At the r²SCAN level, orthorhombic Ag3Sn shows a ρ(300 K) of 10 μΩ cm. In the lab, it shows a resistivity of 12.5 μΩ cm (Cu3Ti type (oP8)).

According to GGA-PBEsol, Ti3MoAl2 in P-3m1 has a ρ(300 K) of 61 μΩ cm.

At the r²SCAN level, monoclinic Dy2PdCu in #11 shows a ρ(300 K) of 23 μΩ cm.

At the GGA-PBEsol level, orthorhombic Rh2ZrSi in #63 shows a ρ(300 K) of 38 μΩ cm.